First-principles data

| compound | space group | case | theory | remark | result |
|---|---|---|---|---|---|
| CuAsSe4 | #82 | - | DFT-PBEsol | - | density of states within about 0.2 eV of the Fermi energy 0.706 states/eV per atom; energy per atom referenced to the C2/m structure 180.4 meV per atom |
| Sn2IrLiO6 | #146 | cell parameters taken from LiIrPb2O6 | DFT-PBEsol | - | density of states within about 0.2 eV of the Fermi energy 0.456 states/eV per atom; isotropic shear modulus μ (Hill approximation) 54.72 GPa; VRH-averaged elastic modulus E 128.0 GPa; elastic constant C11 169.0 GPa; elastic constant C12 39.06 GPa; elastic constant C13 27.96 GPa |
| TiScNa2O4 | #10 | - | DFT-PBEsol | doubtful | density of states within about 0.2 eV of the Fermi energy 0.370 states/eV per atom |
| GaPtLaSi | #63 | - | rev-vdW-DF2 | - | density of states within about 0.2 eV of the Fermi energy 0.425 states/eV per atom |